Q: What does PBE0-D3(BJ)/SMD//B3LYP-D4 give for the formation of H$_{2}$O and SiF$_{2}$(OH)$_{2}$ from HF and SiF(OH)$_{3}$ in aqueous solution (undissociated molecules at 1 mol/L in pure water, no explicit solvent) (remark: checked against only a few measurements; the continuum hydrates HF too weakly)?
A: The Δ$_{r}$G(25 °C) is -27.6 kJ/mol.

Q: What does r2SCAN-D4/SMD//B3LYP-D4 give for the formation of GeF$_{4}$ and GeH$_{4}$ from HF and GeF$_{3}$(GeH$_{3}$) in aqueous solution (undissociated molecules at 1 mol/L in pure water, no explicit solvent) (remark: checked against only a few measurements; the continuum hydrates HF too weakly)?
A: The Δ$_{r}$G(25 °C) is 25.8 kJ/mol.

Q: What does ωB97M-V/SMD//B3LYP-D4 give for the aqueous reaction HCl + Ge(OH)3(OGeF3) → GeF3Cl + Ge(OH)4 (undissociated molecules at 1 mol/L in pure water, no explicit solvent) (remark: checked against only a few measurements)?
A: The Δ$_{r}$G(25 °C) is -21.3 kJ/mol and the ΔE$_{elec}$ of reaction is -16.1 kJ/mol.

Q: What does DLPNO-CCSD(T)/CBS//B3LYP-D4 plus ωB97M-V/SMD solvation give for the aqueous reaction HCl + InCl2(NH2)(H2O) → NH3 + InCl3(H2O) (undissociated molecules at 1 mol/L in pure water, no explicit solvent) (remark: checked against only a few measurements)?
A: The Δ$_{r}$G(25 °C) is -37.6 kJ/mol.